{"compound": "hydrolysis in liquid water of the Si–C linkage of a Si(OSiH3)(OH)2-CH3 cluster representing a low-dielectric-constant organosilicate", "system": "associative pathway in pure water, 3 extra explicit H2O", "method": "DLPNO-CCSD(T)/CBS//B3LYP-D4 plus ωB97M-V/SMD solvation", "remark": "this method missed its lab check", "G_rel of the reactant complex (RC) at 25 °C, with the infinitely separated reactants set to zero [kJ/mol]": 16.4, "Gibbs free energy of the first intermediate (adduct) relative to the separated reactants at 25 °C [kJ/mol]": 115.7, "Gibbs free energy change from the isolated reactants to the second transition state (involving 2 H transfers) at 25 °C [kJ/mol]": 119.4, "second-intermediate free energy referenced to the free reactants (adduct, 25 °C) [kJ/mol]": 63.3, "Gibbs energy of the third transition state relative to the separated reactants (Si-C breaks and 2 H transfers, 25 °C) [kJ/mol]": 211.1, "free energy of the product complex with respect to the isolated reactants at 25 °C [kJ/mol]": -76.8}
{"compound": "CH3I adsorbed on bare Cu(111)", "system": "coverage 1.14 per nm², intact", "method": "rev-vdW-DF2", "remark": "the same calculation in r2SCAN+rVV10 missed its lab check", "E_slab+ads − E_slab − E_ads,free [eV]": -0.58}
{"compound": "CH3F adsorbed on α-cristobalite SiO2(101) with 4.9 single silanols per nm²", "system": "coverage 0.61 per nm², intact", "method": "r2SCAN+rVV10", "substrate deformation energy E_def,sub [eV]": 0.06, "adsorbate distortion energy [eV]": 0.01, "interaction energy between the distorted adsorbate and distorted surface [eV]": -0.50, "non-local dispersion part of the adsorption energy [eV]": -0.12, "adsorption-induced change in zero-point energy [eV]": 0.04, "top harmonic vibrational wavenumber of the adsorbate [cm⁻¹]": 3160}
{"compound": "wurtzite Al0.67Sc0.33N alloyed with Y at 16.7% of the cation sites", "system": "film orientation (0001), +3% biaxial strain, Al24Sc16Y8N48 simulation cell, one quasi-random structure", "method": "DFT-LDA", "remark": "the same calculation in r2SCAN+rVV10 missed its lab check", "high-frequency dielectric constant perpendicular to the c axis": 6.01, "ε∞,∥": 6.57}
{"compound": "dissociation AlBr* → Al* + Br* on Al/Sc-terminated Al3Sc(111)", "method": "RPBE//rev-vdW-DF2", "remark": "this method puts whole depositions too far uphill", "surface reaction energy ΔE, each adsorbate in its own cell [eV]": 0.17}
{"compound": "bare (100) face of TiN", "system": "reaction benzaldehyde → C7H6O* (in which its C bonds to the surface's N), surface cell area 1.16 nm²", "method": "RPBE//r2SCAN+rVV10", "remark": "not checked against measurements", "E(adsorbed products) − E(separated reactants) [eV]": 0.56}
{"compound": "the gas-phase reaction MoOF4 + Si(OOH)(OSiH3)3 → Mo(OOSi(OSiH3)3)(OH)F4", "system": "second reactant: a molecular model of a hydroperoxide; surface modeled: silica", "method": "ωB97M-V//ωB97X-D3(BJ)", "remark": "not checked against measurements; another of the model's groups binds in the highest saddle, which may lie too low", "Δ‡H at 298 K (singlet PES, referenced to separated reactants) [kJ/mol]": 86.2}
{"compound": "amorphous In-Ga-Zn oxide (In:Ga:Zn = 2:1:2)", "system": "Zn atom (bonded to 3 O and 1 H; to 4 O without the defect; 1.73 Å from the defect) at an O vacancy holding two H (charge +2; as one H on metal and a hydroxyl; the missing O was bonded to 1 In, 1 Ga and 2 Zn; nearest metals Zn at 1.8 Å, Zn at 2.0 Å, Ga at 2.2 Å, In at 2.9 Å and Zn at 3.3 Å)", "method": "HSE06 on r2SCAN geometries", "remark": "such values missed their lab check; a learned potential made the glass", "⁶⁷Zn quadrupolar coupling constant C_Q [MHz]": 10.7}